First-principles data

[r2SCAN+rVV10] CdZn₄Te₅ (P3m1): elastic shear modulus = 21 GPa, modulus of elasticity in tension = 56 GPa
[HSE06] Ag₂Al₂Se₃S (C2): calculated Eg^dir = 2.49 eV, calculated band gap with SOC = 2.45 eV, density = 4.68 g/cc, energy relative to competing phases = 4 meV per atom
[derived from HSE06, and from the study of doping limits (r2SCAN, against HSE06's band edges)] Ga₄TiO₈ (C2/m): energy difference between the n-type and p-type doping limits = 1.86 eV
[BEEF-vdW, on RPBE's structures] L10 FePd (P4/mmm), (101) surface: BEEF-vdW oxygen adsorption energy E_ads = -0.27 eV